* diamond(111) fully terminated by H, one H per top-layer C atom, ordered monolayer of the alkene C14H28 (C-H* + R-CH=CH2 → C-CH2CH2R*, R = dodecyl), surface density 4.56 molecules per nm², 1 in each cell: rev-vdW-DF2 (remark: this kind of calculation missed its lab check; such tilts were far too large) polar angle of the tail axis measured from the substrate normal 38 deg